Simulation summary

formula  case  functional  remark  result
oxidation of the In–P bond in the InP cluster model In(OH)2(H2O)-PH2 by H2O2 in aqueous solution  6 extra explicit H2O, [etchant] = 1 M, multistep oxidation pathway  r²SCAN-D4/SMD//B3LYP-D4  this method missed its lab check; the metal has fewer neighbors than in many solids, so may react far more easily than its film; the metal may hold too few waters; ωB97M-V's barriers on metals are below measured ones  Δ‡G at 25 °C (greatest increase from the reactants or any preceding local minimum) 61.2 kJ/mol; log10 of the pseudo-first-order Eyring rate constant per bond in s⁻¹ at 25 °C and 1 mol/L etchant 2.1
clean (110) surface of GaAs following HCl adsorption to a coverage of 6.7 molecules/nm²  removal of one surface atom as AsCl3(g), in-plane supercell area: 1.35 nm2  HSE06//r²SCAN+rVV10  not checked against measurements; a rebuilt layer, which a real surface needn't reach; an upper bound  removal energy at the easiest site found, with any ligands taken from the surface 3.62 eV